Within r²SCAN+rVV10, one H2O molecule in amorphous SnO2 (at one cell's lowest site, centred 2.27 Å from the nearest atom of the undisturbed glass, closest contact H to O 1.40 Å, at rest) (remark: a learned potential made the glass; for the intact gas, which may also react with the glass) is found to have a harmonic vibrational frequency of the guest's highest mode with the glass atoms frozen of 3120 cm-1, a 2nd highest harmonic frequency from the guest-only partial Hessian of 2000 cm-1, a harmonic wavenumber ν̃ of the 3rd highest guest mode in a rigid glass matrix of 1550 cm-1, a harmonic vibrational frequency of the guest's 4th highest mode with the glass atoms frozen of 1260 cm-1, a harmonic vibrational frequency of the guest's 5th highest mode with the glass atoms frozen of 1030 cm-1 and a harmonic vibrational frequency of the guest's 6th highest mode with the glass atoms frozen of 890 cm-1.